Simulation summary

Task: estimate the rev-vdW-DF2 result for an ordered monolayer of the thiol C18H38S (R-SH → RS* + ½ H2, R = octadecyl) on clean Cu(111) (5.21 molecules per nm², 2 per cell) (remark: this kind of calculation missed its lab check; without the metal adatoms that real thiolates bind; such changes were mostly too negative).
Answer: Φ_coated − Φ_uncoated -1.46 eV